Computed values

At the PET-OMAD-S (machine-learned potential) level, Sr3Ag2Mg2P4 [P-3m1] (-2% biaxial strain parallel to (10-10)) shows a lowest zone-centre optic mode frequency (negative when imaginary) of 58.61 cm⁻¹.
At the GFN1-xTB (tight binding) level, Ga5As4P [Imm2] shows a lowest zone-centre optic mode frequency (negative when imaginary) of 54.75 cm⁻¹.